Crystal  Symmetry  System  Functional  Remark  Result  observed
ScGaTe3  Cmc21  -  r²SCAN+D3(BJ)  -  hole mass (harmonic mean over directions) 0.310 m_e  -
fluorite-type LaH2  Fm-3m  -  DFT (LDA)  -  formation energy -0.8 eV/atom  formation enthalpy -48.3 kcal/mol (298 K)
monoclinic In2ZrF6 (indium zirconium fluoride)  C2/m  +2% uniaxial strain along [100]  DFT-PBEsol  without LO-TO splitting  highest zone-center phonon 565 cm-1  -
trigonal Al2BPAs2  P3m1  -0.5% biaxial strain in the (0001) plane  DFT-HSE06  -  calculated smallest direct gap 1.160 eV  -